Calculated properties

crystal, symmetry, system, method, remark, result
cubic O3Y2, "Ia-3, No. 206", "point defect Bi_Y, 6-fold O-coordinated Y site, mean distance 2.28 Å, total magnetic moment 0 μB for q = 0 and 1 μB for q = -1", r2SCAN, one charge is never the lowest (negative U), ΔQ in the one-dimensional configuration coordinate diagram (0/-1) 4.68 amu^½ Å; maximum ionic displacement between the 0 and -1 charge states 0.29 angstrom
zinc-blende AsGa, "F-43m, No. 216", "Be_Ga-V_Ga, M_tot = 2 μ_B at q = -2, M_tot = 1 μ_B at q = -3", DD-r²SCAN, the pair isn't bound at some charges, ΔQ in the one-dimensional configuration coordinate diagram (-2/-3) 2.98 amu^½ Å; maximum ionic displacement between the -2 and -3 charge states 0.21 angstrom
N_O defect near the interface between amorphous Al2O3 and the amorphous InGaZn4O7 beneath it, -, "2.3 Å from interface 1 in a-Al2O3, coordinated by 4 Al", HSE06, one site in one model; includes a wider rearrangement of the stack; not converged with the cell's size; this method missed its lab check; includes rebonding, ΔQ = (Σ mi ΔR_i²)^½ between charge states +4 and 0 25.2 amu^½ Å
alpha-Al2O3, "R-3c, No. 167", "point defect Na_Al, M_tot = 2 μ_B at q = 0, M_tot = 1 μ_B at q = -1", r2SCAN, less sure for a partly filled level, ΔQ in the one-dimensional configuration coordinate diagram (0/-1) 1.02 amu^½ Å; maximum ionic displacement between the 0 and -1 charge states 0.07 angstrom